Calculations on hexagonal B<sub>2</sub>NAs (P-6m2) with rev-vdW-DF2 (remark: doubtful) yield a cell length c of 6.646 angstrom. With PBE+D3(BJ), we obtain for W4Se5Te3 (P3m1) (-2.25% uniaxial strain along [1-100]) a cell length c of 26.40 angstrom, a mass per unit volume of 9.919 g/cc, an average nearest-neighbor distance of 2.572 angstrom, a shortest W–neighbor distance in the first coordination shell of 2.527 angstrom, a distance from tungsten to the furthest atom in its first coordination sphere of 2.715 angstrom and an avg. transverse strain ε<sub>T</sub> of 0.382 %.